DFT results

Crystal & Space group & Method & Formation energy from the elements [eV per atom] \\
\hline
C₁₀H₄As₂S₂ & P2₁/c, No. 14 & rVV10 & 0.29 \\
FeMoB₂ & Pnma, No. 62 & r²SCAN & -0.22 \\
OsCdBr₆ & R3̄, No. 148 & SevenNet-0 (machine-learned potential) & -0.46 \\
MoV₂O₆ & P3̄1m, No. 162 & vdW-DF2 & -2.55 \\